First-principles data

cubic LiI by PBE0 → TO phonon at Γ 118 cm⁻¹ [experimental value: zone-centre TO phonon = 144 cm⁻¹ (NaCl structure)]